Sc5Co4Ga (space group #123) by PBEsol+DMFT => max. long-lived d moment (PM state) 0.307 μB, instantaneous d-shell moment (maximum over sites) 1.451 μB, quasiparticle mass enhancement 1.558
La3BiO6 (space group #148), S_{O} center (site 2 of 2), 1 in every 24 substituted by HSE06 (remark: doubtful: two programs disagree under PBEsol) => substitutional energy 1.7 eV
tetragonal hafnium oxide, Rh_{Hf} center, 1 in every 8 substituted by r2SCAN+rVV10 => net spin magnetic moment per cell 1 μB, maximum local spin moment 0.727 μB
Au2AgInSb (11-20) (space group #156), slab thickness = 4.3 Å by PBEsol (remark: doubtful) => vacuum work function 4.4 eV
Ta2NbO6 (space group P42/mnm), (001) surface, 13.0 Å film by HSE06 (remark: doubtful: it includes the strain energy of another functional's geometry) => γ_surf 1.9 J/m2
Heusler ZrNi2Ga (space group Fm-3m), (110) surface, 6.4 Å film by r2SCAN+SOC (remark: doubtful) => electronic density of states near the Fermi level (within about 0.2 eV) 0.506 states/eV per atom
Cs2GeAs2 (space group #72), S_{As} center, 1 in every 12 substituted by DD-PBE0 => calculated largest gap near EF 1.063 eV, calculated E_gap (HOMO-LUMO) 1.063 eV, net spin magnetic moment per cell 1 μB, maximum local spin moment 0.188 μB
Mg2CuNiGe2 (010) (space group #72), slab thickness = 6.2 Å by OFR2 (remark: doubtful: it includes the strain energy of another functional's geometry) => γ_surf 0.9 J/m2
K2FeRuS6 (space group #160) by LDA (VWN) (remark: doubtful: it includes the strain energy of another functional's geometry) => ΔE_mix vs. R-3m KRuS3 and R-3m KFeS3 2.496 meV per atom
AuAgSb (110) (space group #216), slab thickness = 4.5 Å by r2SCAN => γ_surf 0.7 J/m2
Ti2CAs (space group #166) by PBEsol => electronic density of states near the Fermi level (within about 0.2 eV) 0.773 states/eV per atom, ⟨vF⟩ 2.981 10⁵ m/s, shear modulus (VRH average) 44.72 GPa, Hill Young's modulus EH 123.5 GPa, stiffness matrix element C11 219.1 GPa, stiffness matrix element C12 176.0 GPa
tantalum diboride (space group #164), Y_{Ta} center, 1 in every 18 substituted by PET-OMat-S (machine-learned potential) => substitutional energy -0.4 eV
RbKSe5 (010) (space group #8), slab thickness = 21.0 Å by LDA (remark: doubtful: the cells may differ in a second way, such as a distortion that only some of them made, so their differences needn't come from the stated change) => electron affinity 3.6 eV
YbNi2Si2 (space group I4/mmm), neutral Yb vacancy, 25-atom cell, from the pure elements by HSE06 (remark: doubtful: it includes the strain energy of another functional's geometry) => formation energy E_f 3.7 eV
Mn3Pd4In (space group #139), Ga_{In} center, 1 in every 4 substituted by SOGGA (remark: doubtful: it includes the strain energy of another functional's geometry) => substitutional energy -0.4 eV
MnFePtNi (space group #44), Ni_{Mn}× center, 32-atom simulation cell, with respect to the elemental phases by PET-OMat-S (machine-learned potential) => formation energy E_f 0.3 eV